DFT results

* ScMoB2 (space group Amm2): HSE electronic density of states near the Fermi level (within about 0.2 eV) 0.292 states/eV per atom, Fermi-surface average of vF 5.559 10⁵ m/s
* zinc tantalum oxide (Zn₃Ta₂O₈) (space group C2/c, monoclinic), sulfur incorporated on the oxygen sublattice (site 4 of 4), 1 in 16: HSE energy of substitution 2.8 eV
* titanium molybdenum nitride (TiMoN₂) (space group P-3m1, trigonal): r²SCAN unit-cell edge length a 2.863 Å, length of lattice vector c 5.542 Å, ρ 7.253 g/cm³, mean nearest-neighbor separation 2.138 Å, min. internuclear distance 2.118 Å
* WMo2S6 (space group Cm), sheet, 2 layers: DFT-LDA effective mass of electrons 0.40 m0
* intermetallic Hf₃Mn₂Ir (space group P4/mmm, tetragonal), chromium incorporated on the manganese sublattice, 1 in 8: r²SCAN unit-cell edge length a 3.193 Å, length of lattice vector c 9.594 Å, average bond length at the dopant site (8 nearest neighbors) 2.787 Å, ΔV_atom/V_atom 0.835 %
* barium calcium titanium fluoride (Ba₂CaTi₃F₁₈) (space group Immm, orthorhombic): r²SCAN (remark: doubtful) effective mass of electrons 9.04 m0
* intermetallic Ni₄Cu₄Zn (space group I4/mmm, tetragonal), palladium incorporated on the copper sublattice, 1 in 12: r2SCAN+SOC electronic density of states near the Fermi level (within about 0.4 eV) 1.002 states/eV per atom
* intermetallic Nb₅Mo (space group P4/mmm, tetragonal), (110) surface plane, 6.9 Å film: HISS workfunction 4.8 eV